Computed values

Hf adatom on free-standing monolayer InSe by HSE06 (remark: the same atoms are lower as another defect; such sites, shapes and spins missed their lab check) => elevation of the hafnium atom above the sheet's outer plane of atoms with charge 0 0.45 Å